Computed values

ThCr2Si2-type SrCo₂P₂ (101) surface, 3.5-Å-thick slab by DFT-PBEsol => magnetic moment 0.3 Bohr magnetons per atom
ZrSnSSe3, sheet by DFT (LDA) => a-axis length 3.664 angstrom, lattice parameter b 6.563 angstrom, mean nearest-neighbour distance 2.587 angstrom, height difference Δz between the highest and lowest atoms 3.245 angstrom, mean bond length at the Se site for 3-fold coordination 2.693 angstrom
cubic lead zirconium tin oxide (Pb₂ZrSnO₆) (Fm3̄m, cubic) by SevenNet-l3i5 (machine-learned potential) => cell volume per atom 14 Å³/atom
monoclinic HfO₂ (P2₁/c, monoclinic), Cu-for-Hf substitution, with 25% copper by DFT-PBEsol => a-axis length 5.098 angstrom, lattice parameter b 5.047 angstrom, cell length c 5.246 angstrom, mean dopant-site bond length (CN = 7) 2.130 angstrom, volume change per atom -2.802 %
rhombohedral intermetallic HfOs (R3̄m, rhombohedral), Zr-for-Hf substitution, +2% (111) epitaxial strain, dopant fraction 1/16 by DFT-PBE => energy of substitution 0.3 eV
trigonal SiGe₇ (P3m1, trigonal), neutral Ge vacancy (site 3 of 7), 72-site supercell, μ_Si at the Si-rich limit by DFT (r2SCAN) (remark: doubtful: it includes the strain energy of another functional's geometry) => ΔEf 2.8 eV
monoclinic calcium magnesium carbide (CaMgC₄) (Cm, monoclinic), (010)-oriented surface, 3.7-Å-thick slab by PBEsol+D3 (remark: doubtful: it includes the strain energy of another functional's geometry) => surface formation energy 0.5 J m⁻²
TiO₂-B (100) surface, 11.6-Å-thick slab by DFT-PBEsol (remark: doubtful: a label or description may not fit the structure that was computed) => ionisation energy 6.1 eV [experiment: TiO2 (phase not stated): ionisation energy = 7.3 eV]
GeS, Br-for-S substitution in a sheet, substituted fraction x = 1/16 by DFT-PBE => WF 4.1 eV
monoclinic hafnium zirconium titanium silicide (HfZr₂TiSi₄) (Pm, monoclinic), neutral Si vacancy (site 1 of 4), calculated in a cell of 32 atoms by DFT (r2SCAN) => mean outward relaxation of the nearest neighbours around the defect -0.011 angstrom, largest displacement magnitude among host-lattice atoms 0.118 angstrom
hexagonal titanium cobalt silicide (TiCo₆Si₆) (P6/mmm, hexagonal) by DFT-PBEsol => average DOS within approximately ±0.4 eV of the Fermi level 0.636 states/eV per atom
trigonal gallium aluminum nitride (GaAlN₂) (P3m1, trigonal), (112̄0)-oriented surface, 4.8-Å-thick slab by DFT-PBE => surface formation energy 2.0 J m⁻²